Crystal  Space group  System  Theory  Remark  Result
copper gallium disulfide  P3m1  neutral vacant Cu site (Va(Cu)), referenced to the elemental phases, 36 atoms per supercell, biaxial ε∥ = -4.5% in (0001)  PBE  -  formation energy -0.2 eV
ordered Sn0.5Si0.5O2  C222_1  -  PBEsol  -  bulk modulus 10 GPa
(11-20)-oriented O3-type sodium thiochromite surface  R-3m  5.3 Å thick film  r2SCAN+rVV10  doubtful: it includes the strain energy of another functional's geometry  surface energy 1.2 J/m²
GePtS2Se2  P2/m  sheet, 1 layer  SevenNet-0 (machine-learned potential)  doubtful: it includes the strain energy of another functional's geometry  formation energy -0.3 eV per atom